Computed values

B2 lead selenide
functional: r2SCAN+rVV10
E_f: -0.43 eV/atom
measured: PbSe (Fm-3m): formation enthalpy -102.9 kJ/mol (298 K)

tetragonal RhAgCd2H2 [P4/mmm]
functional: r2SCAN
ρ: 9.31 g/cc
E_coh: 2.59 eV/atom
D(EF): 0.20 per eV per atom

LiZn4As3 [R-3m]
functional: r2SCAN
modulus of elasticity in shear: 28 GPa
Young's modulus: 71 GPa

CeSi2 [P6/mmm]
functional: r2SCAN
ρ: 5.52 g/cc
E_coh: 5.10 eV/atom
measured: CeSi2 (body-centred tetragonal, I41/amd): density 5.31 g/cm³

Sn [P-3m1]
functional: the learned potential PET-MAD, at its own relaxed structure and not DFT's
MLFF-relaxed volume: 35.46 A^3/atom
MLIP formation energy of the MLIP-relaxed structure: 0.093 eV/atom
energy relative to competing phases after MLIP-only relaxation: 93 meV per atom

orthorhombic ZrFe4P2H [Pmn21]
functional: r2SCAN
ρ: 6.88 g/cc
E_compound − E_competing phases: 97 meV per atom
E_coh: 4.65 eV/atom
D(EF): 0.44 per eV per atom

tetragonal KPt3Si [P4mm]
functional: r2SCAN
volume: 18.5 A^3/atom

Pu2C3-type yttrium sesquicarbide
functional: PBE
ρ: 5.07 g/cc
E_compound − E_competing phases: 43 meV per atom
E_coh: 6.67 eV/atom
D(EF): 0.27 per eV per atom
measured: density 5.09 g/cm³ (Pu2C3 type, X-ray density; prepared at 70 kbar, 1300 C, X-ray diffraction)

hexagonal Mg3N2 (magnesium nitride) [P63/mmc]
functional: r2SCAN
volume: 12.5 A^3/atom

monoclinic KSmZrO4 [Pc]
functional: r2SCAN+rVV10
remark: 4f moments left out
magnetization M: 0.00 μ_B/atom

KPrO2 [R-3m]
functional: r2SCAN
ρ: 4.86 g/cc
E_compound − E_competing phases: -118 meV per atom

CdNiO2 [R-3m]
functional: r2SCAN+U
ρ: 7.66 g/cc
E_compound − E_competing phases: 68 meV per atom